First-principles data

1. monoclinic Sc3GaAl4N8 (space group Cm, monoclinic), Ti substitutional on Sc (Ti_Sc) (site 1 of 3), substituted fraction x = 1/6: DFT-PBEsol energy of substitution 1.35 eV
2. chalcopyrite magnesium silicon arsenide, Sc substitutional on Mg (Sc_Mg), substituted fraction x = 1/16: DFT-PBEsol energy of substitution 0.31 eV
3. rhombohedral CsLi2BiBr6 (space group R-3, rhombohedral), Ti substitutional on Bi (Ti_Bi), substituted fraction x = 1/4: BEEF-vdW (remark: doubtful: it includes the strain energy of another functional's geometry) energy of substitution -1.53 eV
4. zincblende zinc sulphide, Ir substitutional on Zn (Ir_Zn), substituted fraction x = 1/16: vdW-DF2 energy of substitution 3.38 eV